Gd3Te2Se in P-3m1 by PET-OMat-S (machine-learned potential) (remark: not the ground state) → compression modulus 58 GPa